Simulation summary

Formula & Symmetry & Theory & Mean plasma frequency [eV] \\
\hline
Zr$_3$NbC$_4$ & R$\bar{3}$m & r2SCAN, from the Fermi surface & 4.09 \\
HfZr3O & P-1 & r2SCAN, from the Fermi surface & 2.27 \\